La3Cu2Ge4 [C2/m] by r²SCAN -> density 6.85 g/cm³, energy above competing phases -20 meV/atom, cohesive energy 4.72 eV/atom, states at Fermi level 0.47 per eV per atom
CaZr(BO3)2 (calcium zirconium borate) [R-3] by the Bethe-Salpeter equation (on r2SCAN's bands) -> binding energy of the lowest singlet exciton by the Bethe-Salpeter equation 1.345 eV, height of the lowest singlet exciton above the lowest triplet 216.8 meV, best-polarised oscillator strength of the first bright exciton 0.83 per nm³, total oscillator strength of the first bright exciton 0.28 per nm³, separation of the lowest singlet from the first that isn't dark 0.000 meV, height of the first bright exciton above the lowest singlet 0.000 meV
Zr4BN [Imma] by r²SCAN -> phonon-limited resistivity at 300 K along the best direction 27.34 μΩ cm
LiLa2TaO6 [P21/c] by HSE -> lattice thermal conductivity along a at 300 K by the Boltzmann equation in HSE06 1.90 W/(m K), lattice thermal conductivity along b at 300 K by the Boltzmann equation in HSE06 1.52 W/(m K), lattice thermal conductivity along c at 300 K by the Boltzmann equation in HSE06 1.84 W/(m K), free path beyond which half of the heat is carried at 300 K by the Boltzmann equation in HSE06 12.5 nm, mean lattice thermal conductivity with one isotope of each element at 300 K by the Boltzmann equation in HSE06 1.78 W/(m K), share of the heat-carrying phonons' scattering that is by four-phonon collisions at 300 K by the Boltzmann equation in HSE06 13.0 %